Computed values

TlCaF₅·H₂O [No. 8] / HSE06 hybrid DFT / calculated direct gap Eg^dir 3.35 eV
NaTlCu₁₂Al₁₆Th₂O₄₈ [No. 202], temperature: 1600 / PET-MAD, by classical dynamics at 300 K / linear CTE at 300 K (MD, universal potential) 9.6 10⁻⁶/K
ordered Hf₀.₇₅Zr₀.₂₅O₂ [No. 1] / HSE06 hybrid DFT / calculated band gap Eg 5.78 eV
MgAl₂Te₂S₂ [No. 166] / r2SCAN+rVV10 / ΔEf -1.04 eV/atom
NbSe3Br [C2/m] / r2SCAN+rVV10 / ΔEf -0.74 eV/atom
germanium monosulfide (GeS) [No. 62] / the study of doping limits (r2SCAN+rVV10, against HSE06's band edges) / depth of the n-type pinning level below the bottom of the conduction band 0.51 eV
Rb2Lu2Ti3O10 [P21/c] / r2SCAN meta-GGA / ρ_calc 6.18 g/cm^3 / cohesive energy of the solid 6.36 eV/atom
KCa₇InSn₆Te₇O₄₂ [No. 143], ion: Mn2+ / r2SCAN+U, scaled to measurement / Mn²⁺ emission energy (r2SCAN+U) 2.51 eV